Simulation summary

Tl2HgSiSe4 in I-42m, +2.4% shear strain between [110] and [001] by HSE06 (remark: without LO-TO splitting) → ω<sub>max</sub>(Γ) 408 1/cm
monoclinic TlGaSSe in C2/m, #12, uniaxially strained by +3% along [100] by r2SCAN+rVV10 (remark: without LO-TO splitting) → ω<sub>max</sub>(Γ) 298 1/cm
monoclinic In<sub>2</sub>Ti<sub>2</sub>O<sub>7</sub> in C2/m, #12, (001) biaxial strain, ε = -2% by HSE06 (remark: without LO-TO splitting) → ω<sub>max</sub>(Γ) 917 1/cm
tetragonal Li<sub>2</sub>MgZnBi<sub>2</sub> in P-4m2, #115 by r2SCAN (remark: without LO-TO splitting) → ω<sub>max</sub>(Γ) 330 1/cm